Computed values

r²SCAN+rVV10 gives a shorted capacitor of wurtzite Al0.67Sc0.33N (0001) between Ti-ended TiN(111) electrodes (8 cation planes thick, ordered alloy with zigzag chains of the rarer cation, rock-salt TiN strained to fit the film, abrupt single-domain model, polarized from bottom to top, with one N vacancy in the layer of cation plane 7 from the bottom, one per 55 Å², neutral cell, planes counted from the interface that the polarization points away from) (remark: not checked against measurements; the electrode is strained by up to 5.6%) a mean cation Bader charge in cation plane 7 of 1.98 e and a mean cation Bader charge in cation plane 8 of 1.67 e.
r²SCAN+rVV10 gives a tetragonal-phase (P4mm) PbTiO<sub>3</sub> (001) capacitor with a SrO-ended SrRuO<sub>3</sub>(001) lower electrode and a Pt(001) upper electrode, shorted (thickness 17 cation planes, TiO<sub>2</sub> ending, SrRuO<sub>3</sub> (cubic perovskite) and Pt (fcc) strained to fit the film, abrupt monodomain, downward polarization, plane 1 at the top interface) (remark: not checked against measurements) a mean cation Bader charge in cation plane 7 of 2.30 e, a mean cation Bader charge in cation plane 8 of 1.43 e, a mean cation Bader charge in cation plane 9 of 2.30 e, a mean cation Bader charge in cation plane 10 of 1.43 e, a mean cation Bader charge in cation plane 11 of 2.30 e and a mean cation Bader charge in cation plane 12 of 1.43 e.
r²SCAN+rVV10 predicts that an orthorhombic (Pca2_1) Hf<sub>0.5</sub>Zr<sub>0.5</sub>O<sub>2</sub>(001) ferroelectric capacitor with Mo(110) electrodes at zero bias (8 cation monolayers, chemically ordered alloy, epitaxially strained bcc Mo, ideal abrupt monodomain, nonpolar reference cubic fluorite, P up from the bottom to the top electrode, single interstitial H between cation planes 2 and 3 (from the bottom), one per 79 Å² of cell area, charge-neutral, planes counted from the interface P points away from (the bottom)) (remark: not checked against measurements) has a mean cation Bader charge in cation plane 7 of 2.66 e and a mean cation Bader charge in cation plane 8 of 2.26 e.
r²SCAN+rVV10 gives a hexagonal wurtzite Al<sub>0.67</sub>Sc<sub>0.33</sub>N(0001) slab between the Ta-terminated (111) surfaces of two TaN electrodes shorted together (8 cation planes thick, ordered alloy with zigzag chains of the rarer cation, rock-salt TaN strained to fit the film, abrupt single-domain model, polarized from bottom to top, with one N vacancy in the outermost layer at the bottom interface, one per 55 Å², neutral cell, planes counted from the interface that the polarization points away from) (remark: not checked against measurements; the electrode is strained by up to 5.4%; an electrode reconstructed) a mean cation Bader charge in cation plane 7 of 2.22 e and a mean cation Bader charge in cation plane 8 of 1.69 e.
r²SCAN+rVV10 gives a shorted capacitor of polar (Pca21) Hf0.5Zr0.5O2 (001) on Ti-ended TiN(111) and under Pd(111) (8 cation planes thick, ordered alloy, rock-salt TiN and fcc Pd strained to fit the film, abrupt single-domain model, polarization counted from cubic fluorite, polarized away from the top interface, planes counted from the interface that the polarization points away from) (remark: not checked against measurements; the top electrode is strained by up to 5.4%; the film became distorted at an interface) a mean cation Bader charge in cation plane 7 of 2.55 e and a mean cation Bader charge in cation plane 8 of 2.00 e.
r²SCAN+rVV10 predicts that the Pt(111)/w-Al<sub>0.67</sub>Sc<sub>0.33</sub>N(0001)/Pt(111) capacitor in short circuit (8 cation planes thick, ordered alloy with zigzag chains of the rarer cation, fcc Pt strained to fit the film, abrupt single-domain model, with Al in place of the metal of the electrode's first plane at its top interface, polarized toward the top interface, planes counted from the interface that the polarization points away from) (remark: not checked against measurements; an electrode reconstructed) has a mean cation Bader charge in cation plane 7 of 2.23 e and a mean cation Bader charge in cation plane 8 of 2.07 e.